Computed values

With r²SCAN+rVV10, we obtain for the reaction N-H* + MoO2Cl2 → N-MoO2Cl* + HCl at a full inhibitor layer of CF3C2H4SH (bound by CF3C2H4SH + NH2* → C3H4SF3* + NH3; 3.4 per nm²), less one molecule per cell, on amorphous Si₃N₄ surface with 4.3 NH₂ nm⁻² and 4.3 NH nm⁻² (in-plane cell area 1.16 nm²) (remark: one patch of a glass that a learned potential made; the reference layer relaxed to a lower form; the slab has a lower form) a QTAIM charge of the reacting H atom at the transition state of 0.43 e, a QTAIM charge of the reacting Mo atom at the transition state of 2.54 e and a QTAIM charge of the reacting Cl atom at the transition state of -0.61 e.
With r²SCAN+rVV10, we obtain for the reaction O-H* + Hf(MeCp)2Me(OMe) → O-Hf(MeCp)2Me* + MeOH (first ligand exchange) on alpha-cristobalite SiO₂ (101) surface, single silanol coverage 4.9 /nm² (in-plane supercell area 1.63 nm²) a q_B(reacting H, TS) of 0.65 e and a q_B(reacting Hf, TS) of 2.27 e.